Simulation summary

formula	space group	method	result
Ca3RuCu2	Pmmm	r2SCAN meta-GGA	magnetic moment per atom 0.00 μ_B/atom
CuZrO3	P21	r2SCAN meta-GGA	maximum on-site magnetic moment 0.58 Bohr magnetons; saturation magnetic polarisation J_s 0.00 T; E(lowest non-FM order) − E(FM) -60 meV per magnetic atom
rhombohedral silver fulminate (AgCNO)	-	r2SCAN+rVV10	bulk modulus 28 GPa
GdNiO2	C2/m	HSE06 hybrid DFT	HSE06 Young's modulus 69 GPa; modulus of rigidity from HSE06 25 GPa; B 119 GPa